## RbRu2O5F (space group I-4m2, No. 119)
DFT-r2SCAN results
largest altermagnetic band splitting: 0.28 eV
mean altermagnetic spin-splitting energy ⟨ΔE⟩: 0.055 eV
energy of the lowest non-altermagnetic order relative to the lowest altermagnetic order: 24.0 meV per magnetic atom

## Mn2SnSe3S (space group Amm2, No. 38)
DFT-r2SCAN results
largest altermagnetic band splitting: 0.30 eV
mean altermagnetic spin-splitting energy ⟨ΔE⟩: 0.060 eV
energy of the lowest non-altermagnetic order relative to the lowest altermagnetic order: 4.6 meV per magnetic atom